Simulation summary

At the LDA level, Se substituting for S (3-fold site) in Bi3S4 (space group R-3m) (1 in 16) shows a D(E) averaged from about 0.4 eV below to about 0.4 eV above E_F of 0.357 states/eV per atom.
At the BEEF-vdW level, NiCo intermetallic (space group P2/m) (remark: doubtful: it includes the strain energy of another functional's geometry) shows a ΔH_f of 0.0 eV atom⁻¹.